Simulation summary

## intermetallic Ca₂Au₃InGa₄ (P4̄m2)
DFT (r2SCAN) results
shear modulus: 24.1 GPa
elastic modulus: 65.5 GPa
ν: 0.36
mass per unit volume: 8.52 g cm⁻³
K: 77.6 GPa
elastic anisotropy index Aᵁ: 0.19

## La5Sn3P (P63/mcm)
DFT (r2SCAN) results
principal component of the electric field gradient at the tin site: 10.9 ×10²¹ V/m²
EFG asymmetry parameter η at the Sn site: 0.07
principal component of the electric field gradient at the phosphorus site: -0.97 ×10²¹ V/m²
EFG asymmetry parameter η at the P site: 0.00